Simulation summary

When Cd6Se3TeS2 (Cm) is calculated with vdW-DF-C09 (remark: doubtful: it includes the strain energy of another functional's geometry), the formation energy is -0.55 eV/atom.
When a sheet of CoSnCl6 (R3) (1 layer) is calculated with DFT (LDA) (remark: doubtful: it includes the strain energy of another functional's geometry), the formation energy is -0.95 eV/atom.
We ran SevenNet-0 (machine-learned potential) on K2La2SiC3O12 (Pm) and found that its formation energy is -2.27 eV/atom.
When BaTeO$_4$ (I4$_1$/a) is calculated with DFT-PBEsol (remark: doubtful: it includes the strain energy of another functional's geometry), the formation energy is -1.79 eV/atom.